r2SCAN meta-GGA gives amorphous Al68Hf32 oxynitride with 23% N (remark: a learned potential made the glass) a static relative permittivity ε$_r$ of 13.0.

r2SCAN meta-GGA gives amorphous Hf77Sr23 oxide (remark: a learned potential made the glass) a static relative permittivity ε$_r$ of 17.1.

r2SCAN meta-GGA predicts that a-AlHfSiO$_x$ (Al:Hf:Si = 40:38:22) (remark: a learned potential made the glass) has a static relative permittivity ε$_r$ of 10.9.

r2SCAN meta-GGA predicts that amorphous zinc tin oxide (Zn$_{0.71}$Sn$_{0.29}$O$_{1.29}$) (remark: a learned potential made the glass) has a static relative permittivity ε$_r$ of 14.4.

r2SCAN meta-GGA predicts that a-Ge–As–Te–S (40 at.% Ge, 10 at.% As, 43 at.% Te and 7 at.% S) (remark: a learned potential made the glass) has a static relative permittivity ε$_r$ of 21.6.

r2SCAN meta-GGA gives a-YLuSiO$_x$ (Y:Lu:Si = 67:23:10) (remark: a learned potential made the glass) a static relative permittivity ε$_r$ of 17.5.

r2SCAN meta-GGA predicts that a-TiTaGeO$_x$ (Ti:Ta:Ge = 77:12:11) (remark: a learned potential made the glass) has a static relative permittivity ε$_r$ of 23.8.

r2SCAN meta-GGA predicts that a-TaZrHfO$_x$ (Ta:Zr:Hf = 59:28:13) (remark: a learned potential made the glass) has a static relative permittivity ε$_r$ of 22.4.

r2SCAN meta-GGA predicts that a-SiAlSrO$_x$ (Si:Al:Sr = 70:15:15) (remark: a learned potential made the glass) has a static relative permittivity ε$_r$ of 5.79.

r2SCAN meta-GGA predicts that a-TaAlTiO$_x$ (Ta:Al:Ti = 61:33:6) (remark: a learned potential made the glass) has a static relative permittivity ε$_r$ of 14.1.

r2SCAN meta-GGA predicts that a-Hf-Y-O-N (cation ratio Hf:Y = 53:47, N/(N+O) = 0.22) (remark: a learned potential made the glass) has a static relative permittivity ε$_r$ of 21.1.

r2SCAN meta-GGA predicts that a-GeWHfO$_x$ (Ge:W:Hf = 59:22:19) (remark: a learned potential made the glass) has a static relative permittivity ε$_r$ of 7.64.

r2SCAN meta-GGA gives amorphous yttrium aluminum oxide (Y$_{0.88}$Al$_{0.12}$O$_{1.5}$) (remark: a learned potential made the glass) a static relative permittivity ε$_r$ of 17.0.

r2SCAN meta-GGA gives amorphous La62Nb38 oxide (remark: a learned potential made the glass) a static relative permittivity ε$_r$ of 23.2.

r2SCAN meta-GGA predicts that amorphous Zn46In26Zr15Ga13 oxide (remark: a learned potential made the glass) has a static relative permittivity ε$_r$ of 16.7.

r2SCAN meta-GGA gives a-GeSiLaO$_x$ (Ge:Si:La = 85:10:5) (remark: a learned potential made the glass) a static relative permittivity ε$_r$ of 6.54.